rev-vdW-DF2 run on SiH₂Cl₂ adsorbed on Ru/Si-terminated CsCl-type RuSi(110) precovered with 14.4 Si per nm², 0.97 nm² cell finished: length of the Cl–Si bond in the adsorbed state = 2.06 Å, length of the Si–H bond in the adsorbed state = 1.48 Å
rev-vdW-DF2 run on Si₂Cl₆ on Si-terminated C54 TiSi₂(111) with 8.8 preadsorbed Br atoms per nm², 1.36 nm² cell (remark: the surface itself rearranges; the layer rearranges into a lower form than its reference; the search may have missed a lower arrangement of the layer; may include a further rebuilding of the surface; the layer is metastable) finished: length of the Cl–Si bond in the adsorbed state = 2.05 Å, Si-Si bond length of the adsorbed species = 2.37 Å